compound & symmetry & system & method & unpaired-electron count n$_{unp}$ at a net charge of +1 & unpaired-electron count n$_{unp}$ at a net charge of 0 & unpaired-electron count n$_{unp}$ at a net charge of -1 \\
\hline
Ga$_{4}$O$_{7}$Sn & No. 31 & indium atom occupying a tin lattice site & r2SCAN with HSE06 band edges & 0.00 & 1 & 0.00 \\